DFT results

the germanium/Al₀.₅₆₂₅Ga₀.₄₃₇₅As₀.₈₇₅Sb₀.₁₂₅ heterojunction, pseudomorphic on GaAs(110) was studied in HSE06 + SOC (remark: this method failed a lab check: barrier for electrons), where its conduction band discontinuity ΔE_c (positive if higher in Al₀.₅₆₂₅Ga₀.₄₃₇₅As₀.₈₇₅Sb₀.₁₂₅) equals 0.206 eV. GaSb/In0.5625Al0.4375P on InAs0.03P0.97(110) was studied in HSE06 + SOC, where its conduction band discontinuity ΔE_c (positive if higher in In₀.₅₆₂₅Al₀.₄₃₇₅P) equals -0.0594 eV, its valence band discontinuity ΔE_v (positive if higher in GaSb) equals 1.45 eV, its theoretical bandgap of GaSb equals 0.400 eV and its theoretical bandgap of In₀.₅₆₂₅Al₀.₄₃₇₅P equals 1.79 eV. Within HSE06 + SOC, the gallium antimonide/InAlAs (In fraction 0.0625) heterojunction, pseudomorphic on AlAs₀.₅₅Sb₀.₄₅(001) is found to have a conduction band discontinuity ΔE_c (positive if higher in In₀.₀₆₂₅Al₀.₉₃₇₅As) of -0.244 eV, a valence band discontinuity ΔE_v (positive if higher in GaSb) of 1.25 eV, a theoretical bandgap of GaSb of 0.650 eV and a theoretical bandgap of In₀.₀₆₂₅Al₀.₉₃₇₅As of 1.65 eV. the In₀.₅Al₀.₀₆₂₅Ga₀.₄₃₇₅As/Al₀.₃₁₂₅Ga₀.₆₈₇₅As₀.₇₅Sb₀.₂₅ heterojunction, pseudomorphic on InP(001) was studied in HSE06 + SOC, where its conduction band discontinuity ΔE_c (positive if higher in Al₀.₃₁₂₅Ga₀.₆₈₇₅As₀.₇₅Sb₀.₂₅) equals 0.503 eV, its valence band discontinuity ΔE_v (positive if higher in In₀.₅Al₀.₀₆₂₅Ga₀.₄₃₇₅As) equals -0.195 eV, its theoretical bandgap of In₀.₅Al₀.₀₆₂₅Ga₀.₄₃₇₅As equals 0.742 eV and its theoretical bandgap of Al₀.₃₁₂₅Ga₀.₆₈₇₅As₀.₇₅Sb₀.₂₅ equals 1.05 eV. Within HSE06 + SOC, the InGaAs (In fraction 0.4375)/indium phosphide heterojunction, pseudomorphic on In₀.₅Al₀.₅As(001) is found to have a conduction band discontinuity ΔE_c (positive if higher in InP) of 0.297 eV, a valence band discontinuity ΔE_v (positive if higher in In₀.₄₃₇₅Ga₀.₅₆₂₅As) of 0.448 eV, a theoretical bandgap of In₀.₄₃₇₅Ga₀.₅₆₂₅As of 0.645 eV and a theoretical bandgap of InP of 1.39 eV. Within HSE06 + SOC, the GeSn (Sn fraction 0.0625)/germanium heterojunction, pseudomorphic on Ge(001) is found to have a conduction band discontinuity ΔE_c (positive if higher in Ge) of 0.0447 eV, a valence band discontinuity ΔE_v (positive if higher in Ge₀.₉₃₇₅Sn₀.₀₆₂₅) of 0.126 eV, a theoretical bandgap of Ge₀.₉₃₇₅Sn₀.₀₆₂₅ of 0.546 eV and a theoretical bandgap of Ge of 0.716 eV. the potassium niobate/calcium stannate heterojunction, pseudomorphic on SrTiO₃(001) was studied in a dielectric-dependent hybrid + SOC (remark: this method failed a lab check: barrier for electrons), where its conduction band discontinuity ΔE_c (positive if higher in CaSnO₃) equals 1.52 eV. Within HSE06 + SOC, the InGaSb (In fraction 0.1875)/AlAsSb (Sb fraction 0.5) heterojunction, pseudomorphic on GaSb(001) is found to have a conduction band discontinuity ΔE_c (positive if higher in AlAs₀.₅Sb₀.₅) of 0.209 eV, a valence band discontinuity ΔE_v (positive if higher in In₀.₁₈₇₅Ga₀.₈₁₂₅Sb) of 0.686 eV, a theoretical bandgap of In₀.₁₈₇₅Ga₀.₈₁₂₅Sb of 0.425 eV and a theoretical bandgap of AlAs₀.₅Sb₀.₅ of 1.32 eV. Within a dielectric-dependent hybrid + SOC, CaSn0.75Ge0.25O3/PbTiO3 on CaTiO3(001) (remark: this method failed a lab check: barrier for electrons) is found to have a conduction band discontinuity ΔE_c (positive if higher in PbTiO₃) of -0.791 eV. the zinc oxide/CdZnO (Cd fraction 0.0625) heterojunction, pseudomorphic on ZnO(0001) was studied in HSE06 + SOC, where its conduction band discontinuity ΔE_c (positive if higher in Cd₀.₀₆₂₅Zn₀.₉₃₇₅O) equals -0.147 eV, its theoretical bandgap of ZnO equals 2.47 eV and its theoretical bandgap of Cd₀.₀₆₂₅Zn₀.₉₃₇₅O equals 2.29 eV. Within HSE06 + SOC, the zinc telluride/magnesium selenide heterojunction, pseudomorphic on Zn₀.₅₆₂₅Cd₀.₄₃₇₅Se(001) is found to have a conduction band discontinuity ΔE_c (positive if higher in MgSe) of -0.487 eV, a valence band discontinuity ΔE_v (positive if higher in ZnTe) of 2.00 eV, a theoretical bandgap of ZnTe of 2.02 eV and a theoretical bandgap of MgSe of 3.53 eV. the InGaAs (In fraction 0.5625)/Al₀.₃₁₂₅Ga₀.₆₈₇₅As₀.₄₃₇₅Sb₀.₅₆₂₅ heterojunction, pseudomorphic on InP(001) was studied in HSE06 + SOC, where its conduction band discontinuity ΔE_c (positive if higher in Al₀.₃₁₂₅Ga₀.₆₈₇₅As₀.₄₃₇₅Sb₀.₅₆₂₅) equals 0.837 eV, its valence band discontinuity ΔE_v (positive if higher in In₀.₅₆₂₅Ga₀.₄₃₇₅As) equals -0.310 eV, its theoretical bandgap of In₀.₅₆₂₅Ga₀.₄₃₇₅As equals 0.601 eV and its theoretical bandgap of Al₀.₃₁₂₅Ga₀.₆₈₇₅As₀.₄₃₇₅Sb₀.₅₆₂₅ equals 1.13 eV. GaAs0.6875Sb0.3125/In0.1875Ga0.8125As on In0.25Al0.75As(001) was studied in HSE06 + SOC, where its conduction band discontinuity ΔE_c (positive if higher in In₀.₁₈₇₅Ga₀.₈₁₂₅As) equals -0.244 eV, its valence band discontinuity ΔE_v (positive if higher in GaAs₀.₆₈₇₅Sb₀.₃₁₂₅) equals 0.309 eV, its theoretical bandgap of GaAs₀.₆₈₇₅Sb₀.₃₁₂₅ equals 0.834 eV and its theoretical bandgap of In₀.₁₈₇₅Ga₀.₈₁₂₅As equals 0.900 eV. Within HSE06 + SOC, In0.875Ga0.125As/In0.8125Ga0.1875As on In0.625Al0.375As(001) is found to have a conduction band discontinuity ΔE_c (positive if higher in In₀.₈₁₂₅Ga₀.₁₈₇₅As) of 0.0303 eV, a valence band discontinuity ΔE_v (positive if higher in In₀.₈₇₅Ga₀.₁₂₅As) of 0.0194 eV, a theoretical bandgap of In₀.₈₇₅Ga₀.₁₂₅As of 0.362 eV and a theoretical bandgap of In₀.₈₁₂₅Ga₀.₁₈₇₅As of 0.412 eV. Within a dielectric-dependent hybrid + SOC, the β-Al₀.₂₅In₀.₂₅Ga₁.₅O₃/β-(Al₀.₂₅Ga₀.₇₅)₂O₃ heterojunction, pseudomorphic on β-Ga₂O₃(010) is found to have a conduction band discontinuity ΔE_c (positive if higher in β-(Al0.25Ga0.75)2O3) of 0.469 eV, a theoretical bandgap of β-Al₀.₂₅In₀.₂₅Ga₁.₅O₃ of 5.02 eV and a theoretical bandgap of β-(Al0.25Ga0.75)2O3 of 5.44 eV. Within HSE06 + SOC, the InGaAs (In fraction 0.8125)/InGaAs (In fraction 0.5) heterojunction, pseudomorphic on InP(001) is found to have a conduction band discontinuity ΔE_c (positive if higher in In₀.₅Ga₀.₅As) of 0.143 eV, a valence band discontinuity ΔE_v (positive if higher in In₀.₈₁₂₅Ga₀.₁₈₇₅As) of 0.0871 eV, a theoretical bandgap of In₀.₈₁₂₅Ga₀.₁₈₇₅As of 0.421 eV and a theoretical bandgap of In₀.₅Ga₀.₅As of 0.652 eV.